DFT results

calcium magnesium telluride (Ca3MgTe4) (P-43m) / PET-OMat-S (machine-learned potential) / mean κ_lat (T = 300 K) 2.100 W/m·K / mean κ_lat of the monoisotopic crystal at T = 300 K 2.131 W/m·K
ordered MgSe0.75S0.25 (P63mc) / PET-OMat-S (machine-learned potential) / mean κ_lat (T = 300 K) 10.40 W/m·K / phonon thermal conductivity perpendicular to the c-axis at 300 K 9.878 W/m·K / lattice thermal conductivity in the c direction at 300 K 11.46 W/m·K / mean κ_lat of the monoisotopic crystal at T = 300 K 10.88 W/m·K